α-cristobalite SiO2(101) surface with 4.9 OCH3 groups per nm², reaction Mo(CO)6 → Mo(CO)5* + CO, slab cell with a surface area of 1.63 nm²
functional: r2SCAN+rVV10
Mo–O separation at the saddle point for the bond that forms: 2.68 Å
Mo–C separation at the saddle point for the bond that breaks: 2.85 Å
minimum possible magnitude of the transition state's imaginary frequency: 96 cm^-1
ZPE(TS) − ZPE(separated reactants): -0.02 eV